Al7BN8 [Cm], Na_{Al} defect, atomically ordered alloy, substitution at the 4b Wyckoff site, 4 neighbouring N atoms, average site–N distance 1.90 Å by hybrid DFT (HSE06) (remark: a lower state may be missing; the host's gap may be too narrow) => (1-/2-) CTL above the VBM 1.82 eV, (1-/2-) CTL below the CBM 3.23 eV
CoAl [Pm-3m], uniaxial strain εzz, z ⊥ (100), εxx = εyy = εxy = 0 by RPBE => true stress in tension at 18% strain 23.9 GPa, true stress in tension at 21% strain 25.5 GPa, true stress in tension at 24% strain 26.8 GPa, true stress in tension at 27% strain 28.1 GPa
ordered GeSe0.25S0.75 [P-1], C_{S} defect, ordered-alloy cell, site 2i, Ge coordination number 3, mean interatomic distance to these Ge atoms 2.43 Å by r2SCAN+rVV10 with HSE06 band edges (remark: such peaks were too low in GaN) => emission peak energy for radiative electron capture in charge state -1 0.92 eV
AbbA BccB-stacked parallel GaS bilayer, ε_biaxial = -2%, registry given bottom first, anions in caps by r2SCAN+rVV10 (remark: not checked against measurements) => VB maximum position w.r.t. the vacuum above the slab (at 0.20 of the Γ→K segment) -6.338 eV, contribution of layer 1 from the bottom to the valence band maximum 49 %, contribution of layer 2 from the bottom to the valence band maximum 51 %, M-valley conduction band edge Ec relative to the vacuum level on the upper side -3.762 eV, wavefunction weight on layer 1 from the bottom at the conduction band edge Ec 49 %, wavefunction weight on layer 2 from the bottom at the conduction band edge Ec 51 %
RuTi [Pm-3m], K on Ru's site, rich limits set by the pure elements or spontaneous vacancies, ignoring other compounds by optB86b-vdW on r2SCAN geometries (remark: not checked against measurements) => dissolution energy of K from bulk K (Ru-rich) 7.18 eV, dissolution energy of K from bulk K (Ti-rich) 5.65 eV
SiCl2OC(CH3)(CHC(CH3)(O))(ads) → acac(ads) + SiCl2(ads) on CoSi2(110) (Co/Si-terminated), acac: acetylacetonate by rev-vdW-DF2 (remark: this method missed its lab check) => reaction barrier measured from the adsorbed reactant 0.47 eV
monoclinic HfO2, Te_{O} defect, charge +2, on the O site with 3 Hf at 2.04 to 2.14 Å, atom: O with 3 Hf at 2.09 to 2.26 Å and 1 Te at 2.21 Å, 2.2 Å from the defect by HSE06 ΔSCF on r2SCAN geometries (remark: such values missed their lab check) => ΔEB(O 1s) relative to the same site in the perfect lattice 0.69 eV, O 1s core-level binding energy shift relative to the average over O sites in the perfect crystal 0.43 eV
the intermediate in the aqueous cleavage of the Si-Si bond of SiF3-SiH2F (a cluster model of silicon) by water, 3 further explicit waters, in pure water, associative path; at this point: adduct by B3LYP-D4/C-PCM => silicon–silicon separation along the bond to the leaving group 2.343 angstrom, new-bond length d(Si–O) 1.687 angstrom, angle between the newly formed bond and the leaving-group bond 121 deg